Calculated properties

Calculations on NbWCrMn (#216) with DFT (r2SCAN) yield a lattice constant a of 6.056 Å.